formula; symmetry; system; theory; remark; result
InGaZnO4 in the amorphous phase; -; "Zn atom (neighbours O at 2.09, 2.11, 2.11 and 2.28 Å; H at 1.61 Å; nearest metal Zn at 2.75 Å; 1.61 Å from the defect) at interstitial H (charge -1; as H on metal; nearest metals Zn at 1.6 Å, Zn at 1.8 Å, In at 2.7 Å, In at 2.7 Å and Zn at 3.2 Å)"; LAK on r²SCAN geometries; "such values missed their lab check; a learned potential made the glass; usually not the lowest form at this charge; includes a lasting rearrangement of the glass"; "quadrupole coupling C_Q of ⁶⁷Zn -12.9 MHz; field-gradient asymmetry η 0.60"
B at the Σ13 (510)[001] symmetric tilt grain boundary in bcc Mo; -; substituting for Mo 1.3 Å from the boundary plane, one solute atom per 0.76 nm²; r2SCAN; this method missed its lab check; segregation energy from an interstitial site in bulk Mo (negative if bound) -2.11 eV
a-SiO2 slab with 4.1 surface OH per nm²; -; "reaction O-[C4H12NSi]* + Hf(MeCp)2Me2 → O-Hf(MeCp)2Me* + [C4H12NSi]Me (Hf(MeCp)2Me2 = dimethylbis(methylcyclopentadienyl)hafnium) at a full inhibitor layer of bis(dimethylamino)dimethylsilane (bound by SiMe2(NMe2)2 + H* → SiC4H12N* + C2H7N; 2.1 per nm²), less one molecule per cell,, A = 1.45 nm², P = 10 Pa"; transition-state theory on rev-vdW-DF2//r²SCAN+rVV10; "not checked against measurements; a higher saddle may lie on the way; from a constrained structure, not a true saddle; one patch of a glass that a learned potential made; the reference layer relaxed to a lower form; the slab has a lower form; the true top may be higher; with estimated vibrations"; "log10 of the net rate per site in s⁻¹, ignoring competing reactions (150 °C) -27.8; log10 of the net rate per site in s⁻¹, ignoring competing reactions (250 °C) -23.0; log10 of the net rate per site in s⁻¹, ignoring competing reactions (350 °C) -19.7"
bare Ru(0001); -; "(cyclopentadienyl)tris(dimethylamido)hafnium adsorbed on a full inhibitor layer of CF3COOH (bound by CF3COOH → C2O2F3* + ½ H2; 6.3 per nm²), less one molecule per cell,, 1.57 nm² cell"; transition-state theory on optB88-vdW//r²SCAN+rVV10; "not checked against measurements; the adsorbed precursor is ionized, so this holds only at about one per cell; with estimated vibrations"; "Arrhenius activation energy of molecular desorption (250 °C) 1.03 eV; log10 of the rate constant of molecular desorption in s⁻¹ (150 °C) 6.8; log10 of the rate constant of molecular desorption in s⁻¹ (250 °C) 9.1; log10 of the rate constant of molecular desorption in s⁻¹ (350 °C) 10.7"
charge-compensated Ta-doped polar orthorhombic ZrO2 (Pca2_1) with Ta on 12.5% and vacancies on 3.12% of the cation sites; -; zero pressure, single Zr27Ta4O64 SQS realization, lowest switching path found with all atoms free to move independently, 32 f.u.; HSE06 on r²SCAN+rVV10 geometries; -; calculated band gap (at the transition state) 5.40 eV
P2* → 2 P* on Si-terminated tetragonal MoSi2(112); -; -; rev-vdW-DF2; the surface itself rearranges; "P-P distance in the transition state (breaking bond) 2.78 Å; magnitude of the transition state's imaginary frequency (rigid slab) 129 cm-1; net Bader charge on the adsorbate in the transition state -1.60 e; zero-point correction to the forward barrier -0.02 eV"
gaseous InBr3; -; name: indium tribromide; binary-encounter-Bethe (BEB) theory on Hartree-Fock orbitals with an ωB97M-V threshold; not checked against measurements; "total electron-impact ionization cross section at 12 eV 0.544 Å²; total electron-impact ionization cross section at 15 eV 3.13 Å²; total electron-impact ionization cross section at 20 eV 7.14 Å²; total electron-impact ionization cross section at 30 eV 11.6 Å²; total electron-impact ionization cross section at 50 eV 14.8 Å²; total electron-impact ionization cross section at 70 eV 15.2 Å²"
monoclinic HfO2; P21/c; Co on Hf's site, charge +2, spin 3/2, about C1 symmetry, nucleus: O with 1 Co at 1.90 Å and 3 Hf at 2.17 to 2.29 Å, 1.9 Å from the atom with the most spin; r²SCAN on HSE06 geometries; "a lower, rearranged state exists; the ground state is unsure; in a test radical the isotropic part was over 25% off the all-electron value"; "isotropic ¹⁷O hyperfine coupling a 2.19 MHz; axial ¹⁷O hyperfine coupling b (A∥ = a + 2b) 2.81 MHz"
a 2-atom Rh cluster on β-Si3N4(0001) with 6.0 Si-H and 6.0 NH per nm²; -; lowest form found, including any reaction with the surface; rev-vdW-DF2; "the same calculation in r2SCAN+rVV10 missed its lab check; it reacts with the surface, and a lower structure may well be missing"; "binding energy per atom against isolated adatoms (positive if bound) 0.76 eV; energy per atom relative to the bulk metal 2.08 eV; binding energy per atom against free atoms (positive if bound) 4.03 eV"
water-solvated [Zn(H2PO4)2(H2O)3] complex; -; "trigonal bipyramidal, singlet, ligand bound by 2 phosphoryl O, protonated at phosphoryl O ×4; ligand, in any protonation state: phosphate"; B3LYP-D4/C-PCM with no outer waters; -; "O-H bond length of the most positive H 0.972 Å; zero-point energy 398.6 kJ/mol; coordination number of Zn 5"
electron-induced dipolar dissociation of gaseous ZrCl4(OH2) into Cl⁻ and ZrCl3(OH2)⁺; -; -; B2GP-PLYP-D3(BJ)//ωB97X-D3(BJ); not checked against measurements; thermochemical threshold energy at 0 K 7.65 eV
Si(111) with a full layer of H, one on each top Si atom; -; etch step (*Si)GeBr3 + HF(g) → *SiH + GeBr3F(g) (HF breaking the last Ge-Si back bond), 1.15 nm² surface cell; r²SCAN+rVV10; not checked against measurements; "adsorption energy before reaction (negative if bound) -0.27 eV; reaction energy (from the separated reactants to the separated products) 0.24 eV; reaction energy (from the separated reactants to the adsorbed products, before desorption) -0.04 eV; desorption energy of the gaseous product 0.27 eV"
α-Al2O3; -; Fe substituting for Al; r2SCAN; -; "distance from the Fe atom to its nearest neighbour, O (charge +2) 1.81 Å; displacement of the Fe atom from the lattice site (charge +2) 0.06 Å; distance from the Fe atom to its nearest neighbour, O (charge -1) 1.94 Å; displacement of the Fe atom from the lattice site (charge -1) 0.12 Å; distance from the Fe atom to its nearest neighbour, O (charge -2) 2.02 Å; displacement of the Fe atom from the lattice site (charge -2) 0.23 Å"